First-principles data

compound; space group; theory; remark; result
ordered ZnTe0.25Se0.75; P-43m; r2SCAN and r2SCAN+rVV10; -; highest polar longitudinal frequency 240 cm-1
Ga2ZrI6; R-3; r2SCAN+rVV10; -; "mean phonon frequency (Ga) 77 cm-1; mean phonon frequency (Zr) 149 cm-1; mean phonon frequency (I) 76 cm-1"
Mg6SnO8; Fm-3m; DFT-r2SCAN; -; "strongest infrared line 371 cm-1; strongest infrared line's intensity 4204 km/mol; total infrared intensity 8665 km/mol; highest polar longitudinal frequency 694 cm-1"
TeOF2; P21; r2SCAN and r2SCAN+rVV10; signs depend on the cell's orientation; "electrons' part of the Pockels coefficient (r32) 0.31 pm/V; electrons' part of the Pockels coefficient (r12) -0.07 pm/V; electrons' part of the Pockels coefficient (r52) -0.30 pm/V; electrons' part of the Pockels coefficient (r43) 0.29 pm/V; electrons' part of the Pockels coefficient (r22) 0.32 pm/V; electrons' part of the Pockels coefficient (r63) -0.29 pm/V"